Simulation summary

| Crystal | Symmetry | System | Method | Remark | Result |
|---|---|---|---|---|---|
| (CH3)2NNH2 adsorbed on Ru(0001) precovered with 1.9 (Cp) per nm² | - | 1.59 nm² cell | optB88-vdW//rev-vdW-DF2 | the same calculation in rev-vdW-DF2 missed its lab check on clean surfaces | adsorption energy (negative if bound) -1.31 eV |
| SF<sub>6</sub> on fluorinated cubic bixbyite In<sub>2</sub>O<sub>3</sub>(111) with F_br at 3.4 nm⁻² | - | molecularly adsorbed at 0.56 per nm² | rev-vdW-DF2//r2SCAN+rVV10 | not checked against measurements | adsorption energy (negative if bound) -0.29 eV |
| amorphous oxide of Ga and Zn in the atomic ratio 1:1 | - | O atom (neighbours Ga at 1.86 Å (which has 4 O), Ga at 1.94 Å (3 O), Zn at 1.94 Å (4 O); 3.08 Å from the defect) at an O vacancy (charge 0; the missing O was bonded to 1 Ga and 2 Zn; nearest metals Ga at 1.4 Å, Zn at 1.6 Å, Zn at 2.2 Å, Ga at 3.1 Å and Ga at 3.5 Å), 1 eV broadening, energies calibrated against the measured ZnO peak | r2SCAN with a full core hole | not checked against measurements; a learned potential made the glass | peak cross-section of the O K-edge absorption (1st of 2 peaks) 1.03 Mb; peak cross-section of the O K-edge absorption (2nd of 2 peaks) 0.90 Mb |
| amorphous oxide of In and Zn in the atomic ratio 1:1 | - | Zn atom (bonded to 4 O; 2.99 Å from the defect) at an O vacancy (charge 0; the missing O was bonded to 2 In and 2 Zn; nearest metals Zn at 1.7 Å, In at 1.8 Å, In at 2.1 Å, Zn at 2.3 Å and Zn at 3.0 Å) | LAK on r2SCAN geometries | such values missed their lab check; a learned potential made the glass | quadrupole coupling C_Q of ⁶⁷Zn 27.5 MHz |
| the gas-phase ligand exchange MoBr4 + BCl3 → MoBr3Cl + BBrCl2 | - | - | transition-state theory with Eckart tunneling on ωB97M-V//ωB97X-D3(BJ) | not checked against measurements; one step's saddle wasn't found in DFT | log10 of the reaction probability per collision (100 °C, high-pressure limit) -7.8; log10 of the reaction probability per collision (200 °C, high-pressure limit) -7.1; log10 of the reaction probability per collision (300 °C, high-pressure limit) -6.7; log10 of the reaction probability per collision (400 °C, high-pressure limit) -6.4 |
| monoclinic (P21/c) Hf0.5Zr0.5O2 with La on 6.25% of the cation sites and H on 3.12% of the anion sites | - | stress-free, one quasi-random Hf15Zr15La2O62H2 cell | r2SCAN+rVV10 | - | mean Born effective charge of La 4.19 e; mean Born effective charge of Hf 5.17 e; mean Born effective charge of Zr 5.23 e; mean Born effective charge of O -2.62 e; mean Born effective charge of H -0.94 e |
| H-covered Si(111) | - | reaction GeCl4(g) + H* → GeCl3* + HCl(g) (exchange with a surface group; the two bonds swap partners) at a surface Si atom, 1.15 nm² cell | transition-state theory on HSE06-D3(BJ)//r2SCAN+rVV10 with a ωB97M-V cluster correction | not checked against measurements | log10 of the rate constant of crossing the barrier in s⁻¹ (from the adsorbed state, 800 °C) 1.8; log10 of the rate constant of crossing the barrier in s⁻¹ (from the adsorbed state, 1000 °C) 3.7 |
| elementary step AlI<sub>3</sub>* → AlI<sub>2</sub>* + I* on RhAl(110) (Al/Rh termination, F precoverage 11.9 nm⁻²) | - | 1.01 nm² of surface per periodic cell | optB88-vdW//rev-vdW-DF2 | the same calculation in rev-vdW-DF2 missed its lab check on clean surfaces' barriers; the layer has a lower arrangement that the search missed; the saddle has no imaginary mode on a rigid slab; the surface itself rearranges; counts from the reactant's rearranged layer; may include a further rebuilding of the surface; any barrier to entering the layer is left out | energy of the transition state relative to the gas-phase reactant -2.54 eV |
| Ir | No. 225 | triangular cluster of 15 Ir adatoms on the (111) surface, 6×6 cell, unreconstructed, 1 ML high in bulk stacking, all edges A steps (square microfacets) | PBEsol | - | work function 5.23 eV |
| shorted metal-ferroelectric-metal structure of Pca2_1 Hf<sub>0.5</sub>Zr<sub>0.5</sub>O<sub>2</sub>(001) with Ti-terminated TiN(111) as top and bottom electrodes | - | 8 cation planes thick, ordered alloy, rock-salt TiN strained to fit the film, abrupt single-domain model, polarization counted from cubic fluorite, with Nb in place of all the outermost cations and 1/2 O added for each outermost cation at its top interface, polarized away from the top interface | r2SCAN+rVV10 | not checked against measurements; the film became distorted at an interface; the reference film became distorted at an interface | shift of the top interface's electron barrier from the stoichiometric interface's 0.70 eV |
| TaSi2 | P6222 | dissolved Sb, rich limits set by the pure elements or spontaneous vacancies, ignoring other compounds | PBEsol on r2SCAN geometries | the same calculation in r2SCAN missed its lab check | equilibrium activation energy of diffusion by Si vacancies, from its most stable site (Ta-rich) 2.00 eV; equilibrium activation energy of diffusion by Si vacancies, from its most stable site (Si-rich) 2.87 eV |
| ligand redistribution Ti(CH<sub>3</sub>)Cl<sub>3</sub>(g) + AlI<sub>3</sub>(g) → Ti(CH<sub>3</sub>)Cl<sub>2</sub>I(g) + AlClI<sub>2</sub>(g) | - | - | collision-limit rate theory on ωB97M-V//ωB97X-D3(BJ) | not checked against measurements; no saddle was found, and the real rate may be far lower | log10 of an upper bound on the rate constant in cm³ molecule⁻¹ s⁻¹ (100 °C, high-pressure limit) -9.9; log10 of an upper bound on the rate constant in cm³ molecule⁻¹ s⁻¹ (200 °C, high-pressure limit) -9.8; log10 of an upper bound on the rate constant in cm³ molecule⁻¹ s⁻¹ (300 °C, high-pressure limit) -9.7; log10 of an upper bound on the rate constant in cm³ molecule⁻¹ s⁻¹ (400 °C, high-pressure limit) -9.7 |
| gaseous PMe2(NCO) | - | name: (isocyanato)dimethylphosphine | G0W0@ωB97X-D3(BJ)//ωB97X-D3(BJ) | - | binding energy of occupied level 7 (counted from the highest, with levels of like energy grouped) 15.3 eV; binding energy of occupied level 8 (counted from the highest, with levels of like energy grouped) 16.0 eV; binding energy of occupied level 9 (counted from the highest, with levels of like energy grouped) 16.1 eV; binding energy of occupied level 10 (counted from the highest, with levels of like energy grouped) 17.3 eV |
| gas-phase reaction CH3CH2NH2 → C2H4 + NH3 | - | - | RPBE//PBE0-D3(BJ) | - | reaction enthalpy at 298 K 41.9 kJ/mol |
| reaction Ta(NH3)Cp(CO)4* → Ta(NH3)Cp(CO)3* + CO* on N-terminated ε-TaN(10-11) | - | - | optB88-vdW//rev-vdW-DF2 | this method puts whole depositions too far uphill | reaction energy (each species adsorbed separately) -1.72 eV |
| Cp2Ru on a clean Ni(100) surface | - | molecularly adsorbed at 1.04 per nm² | r2SCAN+rVV10 | this method missed its lab check; partly dissociated, with a bond stretched by over 18% | adsorption energy (negative if bound) -2.75 eV |